DFT results

Compound	Case	Functional	Remark	Peak cross-section of the O K-edge absorption (1st of 2 peaks) [Mb]	Peak cross-section of the O K-edge absorption (2nd of 2 peaks) [Mb]
low-density non-crystalline InGaZnO$_4$ (mass density 4.75 g/cm³)	O atom (of a hydroxyl; neighbours Zn at 2.02 Å (which has 4 O), Zn at 2.12 Å (4 O), In at 2.15 Å (5 O); H at 0.978 Å; 0.98 Å from the defect) at interstitial H (charge +1; as a hydroxyl; nearest metals Zn at 2.3 Å, Zn at 2.4 Å, In at 2.6 Å, Zn at 2.7 Å and Ga at 2.9 Å), 1 eV broadening, energies calibrated against the measured ZnO peak	LAK with a full core hole on r2SCAN geometries	not checked against measurements; a learned potential made the glass	1.46	1.06